Simulation summary

crystal, space group, method, surface energy σ [J/m^2]
Ti3Au2C2(0001), "R-3m, No. 166", r2SCAN+rVV10, 1.13